Simulation summary

formula; symmetry; case; functional; remark; result; measured
PbSnSeS; C2; -; PET-OMAD-S (machine-learned potential); -; formation energy from the elements -0.49 eV atom⁻¹; -
w-boron nitride; P6₃mc, no. 186; nitrogen-site phosphorus, 1 in 18; LDA; -; ΔE_sub 7.12 eV; -
SiC (carborundum); C2/m, no. 12; silicon-site boron (3-fold site), 1 in 36; r2SCAN; -; "theoretical largest eigenvalue gap in the neighborhood of the Fermi level 0.363 eV; theoretical ε(lowest unoccupied) − ε(highest occupied) 0.000 eV"; undoped SiC (4H, P63mc): band gap 3.26 eV (indirect)
Ge3Si3C2; P3m1; Sn substituting for Ge (next to 1 Ge and 3 Si), 1 in 12; PBE; -; ΔE_sub 1.18 eV; -
Mn; Fm-3m; (110) surface, 12.4 Å film; PBEsol; doubtful; theoretical bandgap energy 0.00 eV; bulk Mn (phase not stated): band gap 0 eV (a metal, no gap)
SSeW; Pm, no. 6; -; PBE+D3(BJ); -; mean atomic volume 18.6 Å^3/atom; -
CuPtZr₂; -; (110) slab, about 9 Å thick, with Ag for the outermost Cu; PBEsol; -; work function φ 3.85 eV; -
L21 AlNbRu₂; -; (1 1 0) facet, 6.5 Å film; PBEsol; -; electronic DOS in a window of about ±0.2 eV centered on the Fermi energy 0.748 states/eV per atom; -
GeSiW; Cm, no. 8; -; r2SCAN; -; formation energy from the elements -0.07 eV atom⁻¹; -
ordered Hf₀.₅Zr₀.₅SeTe; C2/m, no. 12; two-dimensional structure, 1 layer; r2SCAN+rVV10; doubtful; electronic DOS in a window of about ±0.2 eV centered on the Fermi energy 0.146 states/eV per atom; -
ordered W₀.₇₅Mo₀.₂₅Se₂; Pmm2, no. 25; neutral molybdenum-on-tungsten antisite (site 1 of 3), 24-atom cell; PBE; -; "theoretical largest eigenvalue gap in the neighborhood of the Fermi level 0.804 eV; theoretical ε(lowest unoccupied) − ε(highest occupied) 0.804 eV"; -
FeOCl-type hafnium chloronitride; -; two-dimensional structure, 1 layer; r2SCAN+rVV10; -; electron affinity χ 3.82 eV; -